Simulation summary

Sb in a void of the film (site 2, with 3 Ti and 6 Si as neighbours) at a contact of amorphous Ti0.50Si0.50 on Si, wide sample 7 by a tunnelling model on HSE06 with spin–orbit coupling -> log₁₀ of the contact resistance-area product in Ω·cm² -8.87
F migrating along Si³⁺–O–Si³⁺ at the Si(110)/SiO$_{2}$ interface (model D, across site 13, Si–O–Si angle of 137°) by r²SCAN (VASP, relaxed, force limit: 0.015) -> defect formation energy E$_{form}$, taking the atom in crystalline silicon as the reference -2.11 eV
amorphous Ti$_{0.33}$(Si,Ge)0.67 contact on Si$_{0.5}$Ge$_{0.5}$ (sample 4) with the Ge atom at site 4 of layer 3 (coordinated to 1 Ti, 1 Ge and 3 Si) replaced by As by HSE06 with spin–orbit coupling -> ΔE$_{seg}$ (bulk reference) -0.43 eV, change in n-type Schottky barrier height -0.369 eV
copper Σ19(331) boundary with S incorporated interstitially at position no. 1 by LDA (SIESTA, on a learned potential's structure, basis: double-ζ polarised, mesh ang: 28, reach ang: 12, transmission mesh ang: 130) -> specific resistance γ$_{R}$ 0.865 fΩ m²
O$_{2}$ on Ni(111) precovered with 1/2 ML O by HSE06 (VASP, layers: 4) -> activation barrier for dissociation of O$_{2}$ 2.81 eV, O$_{2}$ dissociative chemisorption energy 0.65 eV, work function Φ before O$_{2}$ reaches the surface 7.08 eV
In_Si defect coordinated to 3 Ge and 1 Si at site 1 in plane 2 of Si$_{0.5}$Ge$_{0.5}$/a-Ti$_{0.50}$(Si,Ge)0.50 junction sample 10 by r2SCAN -> V$_{doped}$ − V$_{undoped}$ 6.36 Å³, energy change remaining after removal of the dopant -0.0019 eV, abs(ΔV) remaining after removal of the dopant 0.16 Å³
Si hop via Si0–Si2+–O at the (001) Si/SiO$_{2}$ interface (model A, entry 32, d_Si–Si = 2.36 Å, θ_Si–O–Si = 142°) by r²SCAN (VASP, on a learned potential's structure, cutoff ev: 600, mesh: 3) -> net energy change on hopping 0.09 eV
+5%-strained Al(1 ML)/Rh(111) surface with adsorbed oxygen by the mean of r²SCAN and BEEF-vdW -> O chemisorption energy at 1/4 ML -4.75 eV, O–surface stretching frequency at 1/4 ML 465 1/cm, surface–subsurface layer swap energy with adsorbed O 0.77 eV per atom
Σ5(210) Mo GB with S_Mo at the compressed site by PET-MAD (a learned potential, grain ang: 16, relaxed ang: 11) -> segregation energy per point defect -2.03 eV, γ$_{GB}$ 0.48 J/m2, excess volume V$_{ex}$ 0.873 Å
oxygen adsorbed on Ti(0001) after dosing 100 L O$_{2}$ at 300 K by kinetic Monte Carlo on BEEF-vdW (VASP) -> O coverage 1 ML
Cu Σ5(210) GB with two C interstitials (sites 1 and 2) by PET-MAD (a learned potential) -> segregation energy per point defect -1.11 eV, γ$_{GB}$ -1.53 J/m2, excess volume V$_{ex}$ 1.18 Å
O$_{2}$ on 1 ML Pd/Pt(111) with 3/8 ML coadsorbed oxygen (distant from the pair) by the mean of r²SCAN and BEEF-vdW -> activation barrier for dissociation of O$_{2}$ 0.53 eV, O$_{2}$ dissociative chemisorption energy -0.48 eV, work function Φ before O$_{2}$ reaches the surface 6.18 eV
Se substituting for Ge in plane 4 (site 3, 1 Ge and 3 Si neighbors) at the a-Ti$_{0.50}$(Si,Ge)0.50/Si$_{0.5}$Ge$_{0.5}$ interface, sample 4 by r2SCAN -> V$_{doped}$ − V$_{undoped}$ 7.92 Å³, energy change remaining after removal of the dopant 0.00020 eV, abs(ΔV) remaining after removal of the dopant 1.1 Å³
oxygen on a monolayer of Tc on Ru(0001) by the mean of r²SCAN and BEEF-vdW -> O chemisorption energy at 1/4 ML -3.69 eV, incremental adsorption energy of O from 1/4 to 1/2 ML coverage -3.33 eV, adsorption energy of oxygen on increasing the coverage from 1/2 to 1 ML -2.93 eV, work function change at 1/4 ML 0.20 eV, O–surface stretching frequency at 1/4 ML 517 1/cm, surface–subsurface layer swap energy with adsorbed O 0.25 eV per atom
(11-23) Ru GB with C solute occupying the substitutional site with less free volume by r²SCAN (our DFT code, on a learned potential's structure) -> specific resistance γ$_{R}$ 0.777 fΩ m²
interfacial Sb hop via Si³⁺-O-Si⁴⁺ ((110) Si/SiO$_{2}$, model A, crossing site 5, θ(Si-O-Si) = 131°) by HSE06 -> defect formation energy E$_{form}$, taking the atom in crystalline silicon as the reference 1.53 eV
Si hopping along O-Sn(for Si⁴⁺)-O at a Si(110)/SiO2 interface, model B (around 9: Si-O-Si 130° and 122°) by HSE06 -> defect formation energy E$_{form}$, taking the atom in crystalline silicon as the reference 2.67 eV, net energy change on hopping -2.32 eV
B for Si in plane 2 (site 1, with 1 Ge and 3 Si as neighbours) at a contact of amorphous Ti0.50(Si,Ge)0.50 on Si0.5Ge0.5, sample 13 by HSE06 (VASP, unrelaxed, k points: 2) -> ΔE$_{seg}$ (bulk reference) -0.27 eV, change in n-type Schottky barrier height 0.320 eV
Σ9(114) boundary in tungsten with fluorine segregated to interstitial site 1 by r2SCAN -> excess volume V$_{ex}$ 0.672 Å, specific resistance γ$_{R}$ 1.843 fΩ m²
a Σ3(112) grain boundary in Rh with S in hole 1 and Cl in hole 3 by r2SCAN -> segregation energy per point defect -1.34 eV, γ$_{GB}$ -1.47 J/m2, excess volume V$_{ex}$ 2.70 Å, specific resistance γ$_{R}$ 1.127 fΩ m²
Si²⁺–O–Si⁴⁺ migration pathway for K across bridge #15 (142° angle at O) at the model A Si(001)–SiO$_{2}$ interface by HSE06 -> defect formation energy E$_{form}$, taking the atom in crystalline silicon as the reference -6.47 eV
phosphorus dopant replacing silicon at site 1 of atomic plane 3 (coordinated by 4 Si) at the interface between silicon and amorphous Ti$_{0.33}$Si$_{0.67}$, sample 2 by HSE06 (our DFT code, unrelaxed) -> ΔE$_{seg}$ (bulk reference) -0.61 eV, change in n-type Schottky barrier height -0.660 eV
H$_{3}$Si–OCH$_{3}$ bond insertion by Al(CH$_{3}$) by CCSD(T) at the basis limit -> barrier to insertion -3.70 kJ/mol, Δ$_{r}$E -163.31 kJ/mol
B migration along Si²⁺-O-Si⁴⁺ at the Si(001)/SiO$_{2}$ interface (model B, across site 21, Si-O-Si angle 150°) by HSE06 (CP2K, on relaxed structures, mesh: 3, test path: True) -> diffusion barrier 1.11 eV